Calculated properties

[ωB97M-V//r2SCAN+rVV10] trimethylsilylated α-cristobalite SiO₂(101) with 2.4 OSiMe3 and 2.4 OH per nm², etch step (*O)Si(CH3)3 + H2O(g) → (*O)Si(CH3)2(OH) + CH4(g) (H2O replacing CH3), surface unit cell of 1.63 nm² (remark: not checked against measurements; includes a rearrangement after desorption): desorption energy of the volatile product = -0.03 eV
[HSE06-D3(BJ)//r2SCAN+rVV10] hydroxylated monoclinic-phase HfO₂(-111) with a terminal OH density of 2.3 nm⁻², a bridging OH density of 2.3 nm⁻² and 2.3 H₂O per nm², etch step *Hf + *OH + HF(g) → *Hf-F + H2O(g) (HF turning OH into H2O), surface unit cell of 1.31 nm² (remark: not checked against measurements; a better way to the gas may need less): desorption energy of the volatile product = 1.07 eV
[r2SCAN+rVV10] Ru(0001) bearing 1.0 terrace Cl per nm², etch step *RuO3 + *Cl → RuO3Cl(g) (the Ru is an adatom, and takes Cl from the terrace), surface unit cell of 1.01 nm² (remark: not checked against measurements; a structure isn't fully relaxed; the open-shell product is less sure): desorption energy of the volatile product = 6.24 eV
[rev-vdW-DF2//r2SCAN+rVV10] bare TiO₂-terminated tetragonal SrTiO₃(001), etch step *OH + *OH → *O + H2O(g) (H2O forming from OH and a neighbouring OH; once the site has reacted with 2 HBr), surface unit cell of 1.21 nm² (remark: not checked against measurements; a better way to the gas may need less): desorption energy of the volatile product = 1.08 eV
[RPBE//r2SCAN+rVV10] NiAl(110) with 1.1 F per nm² on its terrace, etch step *AlF2 + *F → AlF3(g) (the Al is an adatom, and takes F from the terrace), surface unit cell of 0.92 nm² (remark: not checked against measurements): desorption energy of the volatile product = 0.66 eV, desorption energy of the gaseous product from its lowest adsorbed form found = 1.15 eV
[HSE06-D3(BJ)//r2SCAN+rVV10] otherwise clean Si(001)-2×1, reaction H* + H* → H2(g) (recombinative desorption) at facing atoms of two dimer rows (Si-H and Si-H), 2.36 nm² cell (remark: not checked against measurements; a bare dimer is flat rather than buckled in some state; a state with two lone dangling bonds may have a lower, spin-polarized form; includes a rearrangement after desorption; its electronic state is in doubt): desorption energy of the gas-phase product = -0.27 eV
[r2SCAN+rVV10] W(110) with 0.9 Cl per nm² on its terrace, etch step *WCl4 + *Cl → WCl5(g) (the W is an adatom, and takes Cl from the terrace), 1.13 nm² cell (remark: not checked against measurements; its electronic state is in doubt; the open-shell product is less sure): desorption energy of the gaseous product from its lowest adsorbed form found = 6.13 eV
[RPBE//r2SCAN+rVV10] clean GaN(10-10), etch step (*N)2(*NCl)GaCl → the surface without it + GaCl(g) (GaCl leaving; once the site has reacted with 1 Cl2), 0.99 nm² supercell (remark: not checked against measurements; the product is barely a minimum): desorption energy E_des of the volatile product = 2.00 eV
[HSE06-D3(BJ)//r2SCAN+rVV10] hydroxyl-covered α-Al₂O₃(0001) surface bearing 15.3 bridging OH groups nm⁻², reaction O-H* + Ru(EtCp)(dmpd) → O-Ru(EtCp)* + Hdmpd (first ligand exchange; dmpd = 2,4-dimethylpentadienyl), surface cell area 1.37 nm² (remark: not checked against measurements; includes a rearrangement after desorption): desorption energy of the gas-phase product = -0.39 eV
[HSE06-D3(BJ)//r2SCAN+rVV10] otherwise clean Si(001)-2×1, reaction H* + H* → H2(g) (recombinative desorption) at facing atoms of two dimer rows (Si-H and Ge-H), 2.36 nm² cell (remark: not checked against measurements; a bare dimer is flat rather than buckled in some state; a state with two lone dangling bonds may have a lower, spin-polarized form; includes a rearrangement after desorption; its electronic state is in doubt): desorption energy of the gas-phase product = -0.45 eV
[r2SCAN+rVV10] (0001) surface of β-Si₃N₄ covered by 6.0 NH₂ and 6.0 NH per nm², reaction N-H* + SiMe3(NEt2) → N-SiMe3* + HNEt2 (first ligand exchange), surface cell area 1.50 nm² (remark: not checked against measurements; includes a rearrangement after desorption; the by-product is still bonded): desorption energy of the gas-phase product = -1.47 eV
[rev-vdW-DF2//r2SCAN+rVV10] AlN(10-10) with all outermost Al and N atoms singly capped by F and H respectively, etch step *Al + *NH + HCl(g) + H2O(g) → *Al-Cl + *NH-H + H2O(g) (HCl splitting its H-Cl bond over Al and NH, with H2O as the proton's relay), 0.93 nm² supercell (remark: not checked against measurements; a better way to the gas may need less): desorption energy E_des of the volatile product = 0.59 eV
[RPBE//r2SCAN+rVV10] Nb(110) bearing 7.3 terrace F per nm², etch step *NbF2 + *F → NbF3(g) (the Nb is an adatom, and takes F from the terrace), surface unit cell of 1.23 nm² (remark: not checked against measurements; a structure isn't fully relaxed; the open-shell product is less sure): desorption energy of the gaseous product from its lowest adsorbed form found = 2.09 eV
[r2SCAN+rVV10] chlorine-terminated Si(001)-2×1 surface with one phosphorus atom just beneath the reaction site, reaction SiH4(g) + Cl* → H* + SiH3Cl(g) (exchange with a surface group; the two bonds swap partners) at a surface Si atom, surface cell area 2.36 nm² (remark: not checked against measurements; includes a rearrangement after desorption): desorption energy of the gas-phase product = -0.20 eV
[RPBE//r2SCAN+rVV10] Mo(110), with half a layer of O in threefold hollows (2×1), etch step *Mo + *OH + HF(g) → *Mo-F + H2O(g) (HF turning OH into H2O; once the site has reacted with 1 HF), surface unit cell of 1.12 nm² (remark: not checked against measurements; a better way to the gas may need less): desorption energy of the volatile product = 0.07 eV